First-principles data

According to RPBE//rev-vdW-DF2, Al(CH3)2F* dissociation to Al(CH3)2* + F* at the (110) surface of tungsten (remark: a bond is so stretched that an adsorbate may be little more than its pieces) has an activation barrier from the adsorbed reactant of 0.46 eV. According to optB88-vdW//rev-vdW-DF2, the dissociation of adsorbed AlHCl into adsorbed AlH and Cl on the Al/Co-terminated CoAl(110) surface (remark: the same calculation in rev-vdW-DF2 missed its lab check) has an activation barrier from the adsorbed reactant of 0.96 eV. At the rev-vdW-DF2 level, the reaction CH2CCHCCH2* → CH2CCHCCH* + H* on Al/Ni-terminated NiAl(110) (remark: this method missed its lab check) shows an activation barrier from the adsorbed reactant of 1.06 eV. At the optB88-vdW//rev-vdW-DF2 level, the reaction RuO(dmpd)* → Ru(dmpd)* + O* on Ru(0001) (dmpd: 2,4-dimethylpentadienyl) (remark: the same calculation in rev-vdW-DF2 missed its lab check; the barrier may be far too high, as the path may not begin at the reactant's lowest pose) shows an activation barrier from the adsorbed reactant of 0.30 eV.